Simulation summary

ScRh4Al3 (space group P4/mmm) by DFT-r2SCAN => ε2 at 0.5 eV excluding the intraband (Drude) term 27, ε2 at 0.75 eV excluding the intraband (Drude) term 22, ε2 at 1 eV excluding the intraband (Drude) term 20, ε2 at 1.25 eV excluding the intraband (Drude) term 22, ε2 at 1.5 eV excluding the intraband (Drude) term 19, ε2 at 2 eV excluding the intraband (Drude) term 18
Ho2Co7B3 (space group P6/mmm) by DFT-r2SCAN => mean Bader effective charge QB of Ho 1.54 e, mean Bader effective charge QB of Co -0.23 e, mean Bader effective charge QB of B -0.49 e
ordered HfTe1.5Se0.5 (space group P-3m1) by r²SCAN+rVV10 => band center ε_4p − EF of occupied Se states -3.36 eV
C15H16N2O6 (space group P21) by r²SCAN+rVV10 shifted to the HSE06 gap => refractive index in the long-wavelength limit 1.66, ion-clamped dielectric constant 2.77, refractive index at 589 nm 1.69, long-wavelength birefringence 0.143, birefringence Δn at 589 nm 0.157, Abbe value 38
Y4Ru2Pd (space group R-3m) by DFT-r2SCAN => Y 4d electron count per atom (filled states) 2.0, band center ε_4d − EF of occupied Y states -1.74 eV, Ru 4d electron count per atom (filled states) 7.6, band center ε_4d − EF of occupied Ru states -1.46 eV, Pd 4d electron count per atom (filled states) 9.3, band center ε_4d − EF of occupied Pd states -3.36 eV
Rb2BaNpS4 (space group P2/m) by r²SCAN+rVV10 => electron effective mass m* 9.30 m0
La2Sc2O5 (space group Imma) by DFT-r2SCAN => ε2 at 3 eV excluding the intraband (Drude) term 1.5, ε2 at 5 eV excluding the intraband (Drude) term 1.9
SrSbO2F (space group P21/m) by DFT-r2SCAN => stiffness matrix element C46 -3.3 GPa